Formula	Space group	System	observed	Method	Result
tetragonal AlB4N5	I-4m2	-1.5% biaxial strain in (100), no Poisson relaxation	-	RS-DDH	theoretical minimum vertical band gap 5.616 eV
orthorhombic CdSnZn2O4	Imm2	using the MgSnZn2O4 cell parameters	-	LDA	theoretical minimum vertical band gap 1.122 eV
rhombohedral Mg2InVO6	R3	-	-	GW (G0W0@HSE06)	theoretical minimum vertical band gap 3.941 eV
modified spinel Mg2SiO4	-	-	Mg2SiO4 (forsterite, Pnma): band gap = 8.7 eV (300 K, normal-incidence specular reflectance)	r2SCANh	theoretical minimum vertical band gap 6.495 eV; median energy of optical excitations 14.53 eV
C20F14N4	P-1	at 3 GPa	-	HLE17	theoretical minimum vertical band gap 1.750 eV
monoclinic C18Br2F10N2S2	P21/c	under 8 GPa	-	rev-vdW-DF2	theoretical minimum vertical band gap 1.686 eV
monoclinic SiTe	C2	under uniaxial strain of +1% in the [100] direction, other dimensions fixed	-	HISS	theoretical minimum vertical band gap 1.242 eV
Ca2Al2Te5	P-3m1	+1.6% biaxial strain in the (0001) plane, other dimensions held	-	HSE06+D3	theoretical minimum vertical band gap 0.949 eV; elastic strain energy 4.342 meV atom⁻¹; avg. in-plane stress (+ = tension) 1.192 GPa
orthorhombic Na2SnCl4	Cmmm	using the Na2SnBr4 cell parameters	-	PBEsol	theoretical minimum vertical band gap 3.118 eV
monoclinic PbSnS2	P21/m	-	-	r2SCAN+rVV10	theoretical minimum vertical band gap 0.944 eV
orthorhombic BaCaTi2O6	Pmm2	-1.2% equibiaxial strain in (100)	-	PBE0+SOC	theoretical minimum vertical band gap 4.508 eV
chalcopyrite ZnSnP2	-	+2% equibiaxial strain in (110)	unstrained ZnSnP2 (chalcopyrite, I-42d): band gap = 1.45 eV	LDA	theoretical minimum vertical band gap 0.371 eV
cubic Pb2SnTiO6	Fm-3m	+1.5% equibiaxial strain in (001)	-	GLLB-SC	theoretical minimum vertical band gap 4.203 eV
CsRbK4Cl6	C2/m	on the lattice of CsRbK4Br6	-	HSE06	theoretical minimum vertical band gap 5.837 eV
hexagonal Al2CuAgO4	P-6m2	-	-	GW (G0W0@PBE)	theoretical minimum vertical band gap 2.543 eV
Bi2CN2O2	P-3m1	+2.4% biaxial strain in the (10-10) plane	-	BEEF-vdW	theoretical minimum vertical band gap 2.239 eV
cubic CrAl	Fd-3m	-	-	r2SCAN+rVV10	theoretical minimum vertical band gap 1.180 eV
triclinic CdGa2S2Se2	P1	-	-	evGW0@r2SCAN	theoretical minimum vertical band gap 3.143 eV
monoclinic Li2Al2SiS6	Cc	-	-	LDA	theoretical minimum vertical band gap 2.785 eV
orthorhombic MgCu2SiSe4	Pmn21	under uniaxial strain of +0.5% in the [010] direction	-	HSE06	theoretical minimum vertical band gap 2.141 eV
tetragonal Mg2AuGaSe4	I-42m	-	-	HSE06	theoretical minimum vertical band gap 1.881 eV
triclinic C11H20N2O3	P1	under 2 GPa	-	HSE06+D3(BJ)	theoretical minimum vertical band gap 6.429 eV
rock-salt NaCl	-	-	band gap = 8.97 eV	GW (G0W0@PBE)	theoretical minimum vertical band gap 8.160 eV
BaNbSbO6	P312	-	-	HSE06	theoretical minimum vertical band gap 4.083 eV; median energy of optical excitations 10.04 eV
cubic TaMnCoAl	F-43m	+0.8% equibiaxial strain in (110)	-	HSE06	theoretical minimum vertical band gap 1.449 eV; elastic strain energy 2.537 meV atom⁻¹; avg. in-plane stress (+ = tension) 3.936 GPa
orthorhombic MgHg2Zn2Te5	Imm2	-	-	HSE06	theoretical minimum vertical band gap 1.139 eV
anti-Ruddlesden–Popper Ca4As2O	-	-1.5% equibiaxial strain in (100)	-	TASK	theoretical minimum vertical band gap 2.441 eV
NaAg2AlF6	Fm-3m	at 3 GPa	-	PBEsol	theoretical minimum vertical band gap 2.453 eV
triclinic Ta3NbO10	P1	under uniaxial strain of -3% in the [100] direction	-	GW (G0W0@PBEsol)	theoretical minimum vertical band gap 4.503 eV
orthorhombic AgGaO2	Pna21	+1% equibiaxial strain in (100)	unstrained AgGaO2 (β, cristobalite structure, Pna21): band gap = 2.18 eV	B1WC	theoretical minimum vertical band gap 1.657 eV; median energy of optical excitations 8.380 eV
triclinic C10H5Cl2NO2	P-1	under 3 GPa	-	HSE06+D3	theoretical minimum vertical band gap 3.647 eV
Sr2PbO2S2	C2/m	-	-	HSE06	theoretical minimum vertical band gap 2.381 eV